* Nb₅TaP₆ [R3, #146]: DFT (PBEsol) heat of formation -0.18 eV per atom
* LaCuPO [R-3m]: DFT (r2SCAN) electronic DOS in a window of about ±0.2 eV centered on the Fermi energy 0.460 states/eV per atom
* Ta₃ZrSi₂C₆ [P3m1, #156]: PET-OMAD-S (machine-learned potential) elastic modulus C44 53.06 GPa, Poisson's ratio νH in the Hill approximation 0.332, longitudinal wave speed cL in a polycrystal 6.070 km s⁻¹, polycrystalline transverse sound velocity 3.046 km s⁻¹, ΘD (elastic) 431.3 K
* Li2TaBiO6 [R3], +1.5% shear strain between [0001] and [11-20]: hybrid DFT (HSE06) theoretical Eg^dir 3.161 eV, median optical excitation energy 7.526 eV
* Sc₂SeTe₂ [R3m, #160]: BEEF-vdW theoretical band gap Eg 0.46 eV
* IrSr₆O [P3̄1m, #162], +1.6% uniaxial strain along [0001]: vdW-DF3-opt2 electronic DOS in a window of about ±0.2 eV centered on the Fermi energy 0.673 states/eV per atom
* NaRhAs [P213]: hybrid DFT (HSE06) theoretical band gap Eg 0.00 eV
* NbTaCN [Cm, #8]: MS-PBEl (remark: doubtful: it includes the strain energy of another functional's geometry) relative energy vs. C2/m ordering -1.086 meV/atom
* C8H9NOS [P-1], at 4.5 GPa: HISS (remark: doubtful) electron effective mass m* 2.10 mₑ
* Ca₄SbSe₂Cl [I4/mmm, #139], on the lattice of Ca4AsSe2Cl: hybrid DFT (HSE06) theoretical band gap Eg 1.87 eV
* CSe₂ (carbon diselenide) [Cmce, #64]: TPSS (remark: doubtful: it includes the strain energy of another functional's geometry) heat of formation 0.62 eV per atom
* Sr2Y2O5 [P4/mmm]: DFT (r2SCAN) median optical excitation energy 8.377 eV
* AuAgK₂Rb₂Sb₂ [Pm, #6]: DFT (PBEsol) average volume per atom 34.8 Å^3/atom
* Zr₆CN₅ [C2/m, #12]: revTPSS electronic DOS in a window of about ±0.4 eV centered on the Fermi energy 0.286 states/eV per atom
* Ir3CuAl3 [R3m], -3.6% biaxial strain in the (10-10) plane, other dimensions held: DFT (r2SCAN) average nearest-neighbour interatomic distance 2.508 Å, distance from aluminum to the closest atom in its first coordination shell 2.448 Å, distance from aluminum to the furthest atom in its first coordination sphere 2.753 Å
* Ba2Ir3Pt [Cm]: DFT (r2SCAN) (remark: doubtful) heat of formation -0.33 eV per atom
* InPd₆Y₂ [P3̄m1, #164]: hybrid DFT (HSE06) elastic modulus C44 8.67 GPa, Poisson's ratio νH in the Hill approximation 0.414
* MgGa₂O₄ (magnesium gallate) [Cmce, #64]: DFT (PBEsol) ΘD (elastic) 547.2 K
* Ga₂Nb₂ZrHf [P4/mmm, #123]: DFT (PBEsol) reflectance at 589 nm 51.09 %, refractive index at a wavelength of 589 nm 3.120, 589 nm extinction coefficient 2.922, refractive index at a wavelength of 193 nm 1.845, 193 nm extinction coefficient 2.142
* WTiRb₂N₄ [I4̄, #82]: WC theoretical band gap Eg 1.71 eV
* Zr5Cu3 [P4/mmm]: BEEF-vdW electronic DOS in a window of about ±0.2 eV centered on the Fermi energy 0.808 states/eV per atom
* NbSe₂Cl₂, sheet, +2% uniaxial strain in its plane, at right angles to a shortest lattice vector: HSE12 electron effective mass m* 1.50 mₑ
* RuScSrBaO₆ [F4̄3m, #216]: DFT (PBEsol) (remark: not the ground state) electronic DOS in a window of about ±0.2 eV centered on the Fermi energy 0.302 states/eV per atom, spin polarization near EF 32.45 %, VRH shear modulus G 91.21 GPa, Young's modulus E in the Hill approximation 230.1 GPa, elastic modulus C11 304.6 GPa, elastic modulus C12 88.38 GPa
* Ni₅PdTe₆Se₂ [R3m, #160], -1% biaxial strain in the (0001) plane: DFT (PBEsol) electronic DOS in a window of about ±0.4 eV centered on the Fermi energy 0.589 states/eV per atom, E_strain 1.588 meV/atom, average in-plane stress (tensile positive) -1.117 GPa
* ordered Ta₀.₁Nb₀.₉ [P4/mmm, #123], +1% biaxial strain in the (001) plane: DFT (r2SCAN) strain along the (001) plane normal -1.218 %
* Sr₄In₂Ge₂BiAs [Pm, #6]: DFT (PBEsol) electronic DOS in a window of about ±0.2 eV centered on the Fermi energy 0.117 states/eV per atom
* C₁₀H₁₂N₄O₅Se [P1, #1]: PBEsol+D3 (remark: doubtful) electron effective mass m* 7.28 mₑ
* MoFeY₂CSi₂ [Cm, #8]: HSE12+SOC electronic DOS in a window of about ±0.2 eV centered on the Fermi energy 0.252 states/eV per atom
* ZnSr₃S₄ [P4/mmm, #123]: DFT (PBEsol) heat of formation -1.65 eV per atom
* C₁₂H₈Br₂AuN₄ [P1̄, #2], at 7.5 GPa: r2SCAN+D4 (remark: doubtful: the average over energy may be far from the value at the Fermi level itself, and can even change the other way) electronic DOS in a window of about ±0.4 eV centered on the Fermi energy 0.103 states/eV per atom
* YAlO2S [P4mm], -3.6% biaxial strain in the (001) plane: PBE0 theoretical band gap Eg 5.32 eV
* In₂Au₃Co₃ [Pm, #6]: PBEsol+DMFT theoretical band gap Eg 0.00 eV